PBEsol run on molybdenum (Im-3m), Ar_Mo at the 71° mixed 1/2⟨111⟩ dislocation, dislocation with b = 1/2⟨111⟩ lying along ⟨111⟩ in the (110) slip plane, defect–image distance 8.1 Å along the line finished: distance between Ar and its closest neighboring atom at the core = 2.55 angstrom, Löwdin charge on Ar at the dislocation core = 0.35 e, separation between the most favourable binding site and the centre of the dislocation core = 2.1 angstrom, excess Voronoi cell volume at its preferred segregation site in the solute-free core = 12.4 %